Calculated properties

[B2GP-PLYP-D3(BJ)//ωB97X-D3(BJ)] gas-phase dissociative ionization e⁻ + SnMe3(OH) → SnMe2(OH)⁺ + CH3 + 2 e⁻ (remark: not checked against measurements): 0 K thermochemical threshold energy = 9.45 eV
[ωB97M-V//ωB97X-D3(BJ)] gas-phase dissociative ionization e⁻ + AlF3(py) → AlF3 + pyridine⁺ + 2 e⁻, py: pyridine (remark: not checked against measurements): 0 K thermochemical threshold energy = 10.95 eV
[r2SCAN-D4//ωB97X-D3(BJ)] F⁺ fragment ion production via e⁻ + CH₂FCH₂F → CH₂FCH₂ + F⁺ + 2e⁻ in the gas phase, parent molecule: 1,2-difluoroethane: 0 K thermochemical threshold energy = 22.11 eV
[CCSD(T)//ωB97X-D3(BJ)] the gas-phase dissociative electron attachment e⁻ + NbFCl → NbF⁻ + Cl (remark: not checked against measurements; a ground state's spin is unsure): 0 K thermochemical threshold energy = 4.14 eV
[r2SCAN-D4//ωB97X-D3(BJ)] dissociative electron capture by gaseous VBr₂ to give VBr⁻ and atomic bromine (remark: not checked against measurements; a ground state's spin is unsure): 0 K thermochemical threshold energy = 3.21 eV
[ωB97M-V//ωB97X-D3(BJ)] Fe(C₂H₄)(CO)₂⁺ + CO + 2e⁻ channel in electron ionization of gas-phase Fe(C₂H₄)(CO)₃ (remark: not checked against measurements; far from the other functionals; a ground state's spin is unsure): 0 K thermochemical threshold energy = 7.39 eV
[r2SCAN-D4//ωB97X-D3(BJ)] CoF(CO)⁺ + CO + 2e⁻ channel in electron ionization of gas-phase CoF(CO)₂ (remark: not checked against measurements): 0 K thermochemical threshold energy = 10.51 eV
[r2SCAN-D4//ωB97X-D3(BJ)] gas-phase dissociative ionization e⁻ + Ga(tBu)2 → Ga(tBu)⁺ + tBu + 2 e⁻ (remark: not checked against measurements): 0 K thermochemical threshold energy = 7.60 eV
[B2GP-PLYP-D3(BJ)//ωB97X-D3(BJ)] dissociative electron ionisation of an isolated ScCl₂(SH) molecule into ScCl(SH)⁺, atomic chlorine and 2 outgoing electrons (remark: not checked against measurements): 0 K thermochemical threshold energy = 12.11 eV
[B2GP-PLYP-D3(BJ)//ωB97X-D3(BJ)] gas-phase dissociative electron attachment e⁻ + i-C4H10 → iBu⁻ + H, parent molecule: isobutane (remark: not checked against measurements): 0 K thermochemical threshold energy = 4.24 eV
[r2SCAN-D4//ωB97X-D3(BJ)] gas-phase dissociative ionization e⁻ + Te(NHMe)2 → Te(NHMe)⁺ + NHMe + 2 e⁻ (remark: not checked against measurements; a ground state's spin is unsure): 0 K thermochemical threshold energy = 9.53 eV
[ωB97M-V//ωB97X-D3(BJ)] IrBr⁺ + CO + 2e⁻ channel in electron ionization of gas-phase IrBr(CO) (remark: not checked against measurements): 0 K thermochemical threshold energy = 11.23 eV